{"formula": "PrSeF", "sg": "P4/nmm, tetragonal", "xc": "DFT (PBEsol)", "magnetization M [μB per atom]": 0.67}
{"formula": "BaIr", "sg": "R-3m", "case": "at 2 GPa", "xc": "r2SCAN+D3(BJ)", "remark": "doubtful", "magnetization M [μB per atom]": 0.45}
{"formula": "CdNiSnSe4", "sg": "I-4, tetragonal", "case": "in the CdZnSnSe4 lattice", "xc": "r2SCAN meta-GGA", "magnetization M [μB per atom]": 0.29}
{"formula": "Mo2PdTe3Se3", "sg": "R3, rhombohedral", "xc": "revTPSS", "magnetization M [μB per atom]": 0.19}
{"formula": "L21 MnRh2Ti", "case": "in the MnRh2Ga lattice", "xc": "HSE06 hybrid DFT", "magnetization M [μB per atom]": 1.25}
{"formula": "Ti2CuAl3", "sg": "R-3m, rhombohedral", "case": "(11-20)-plane biaxial strain: +2.25%", "xc": "HSE06 hybrid DFT", "magnetization M [μB per atom]": 0.32}
{"formula": "MoN2F4", "sg": "P-1, triclinic", "case": "uniaxially strained by +1.6% along [100], zero transverse strain", "xc": "r2SCAN+rVV10", "magnetization M [μB per atom]": 0.29}
{"formula": "FePt2Ni", "sg": "P4/mmm, tetragonal", "xc": "LAK", "magnetization M [μB per atom]": 1.32}